Computed values

With HSE06 hybrid DFT, we obtain for Al_La^0 in LaMnAl3 in Pm-3m, #221 (40-atom cell, μi = μi(pure element)) (remark: doubtful: it includes the strain energy of another functional's geometry) a formation energy of 3.80 eV. Calculations on a neutral N interstitial in Ti4SnTe8 in R-3m (26-atom cell, from the pure elements) with vdW-DF2 (remark: doubtful: it includes the strain energy of another functional's geometry) yield a formation energy of -0.79 eV. With r²SCAN-L, we obtain for La_i^0 in LaRu2GeP in I4mm, #107 (25-atom cell, μi = μi(pure element)) (remark: doubtful: it includes the strain energy of another functional's geometry) a formation energy of 6.46 eV. With vdW-DF2, we obtain for Vac_Ge^0 in Hf3Ge in P1, #1 (germanium-rich, 32 atoms/cell) (remark: doubtful: it includes the strain energy of another functional's geometry) a formation energy of 2.57 eV. With DFT-LDA, we obtain for Vac_Au^0 (14-fold site) in CaPd4Au8 in C2/m, #12 (26-atom cell, μi = μi(pure element)) (remark: doubtful: it includes the strain energy of another functional's geometry) a formation energy of 1.56 eV. With r2SCAN meta-GGA, we obtain for a neutral Rh vacancy (site 1 of 4) in Rh8Pt3 in C2/m (33-atom cell, Rh-rich) a formation energy of 1.23 eV. With SevenNet-0 (machine-learned potential), we obtain for a neutral As-on-Ru antisite in MnRu2As in P4/mmm (32-atom cell, from the pure elements) a formation energy of 0.84 eV. With PET-MAD-S 1.6 (machine-learned potential), we obtain for Si_Ge^0 in Si2GeSn in I2_12_12_1, #24 (32-atom cell, μi = μi(pure element)) a formation energy of 0.14 eV.